According to rev-vdW-DF2, the reaction Ir(cyclo[CH2CH2CHCHCH2CHCHCH])(MeCp)* → Ir(MeCp)* + cyclo[CH2CH2CHCHCH2CHCHCH]* on Ir(100) (remark: close to its periodic image, so may depend on the cell's size; DFT didn't follow the whole path) has an Ir-C bond length in the transition state (breaking bond) of 3.02 Å, a ν‡ (magnitude of the imaginary frequency, fixed slab) of 112 cm^-1, a total net Bader charge of the adsorbed species in the TS geometry of -0.43 e and a ΔE_ZPE‡ for the forward reaction of -0.01 eV.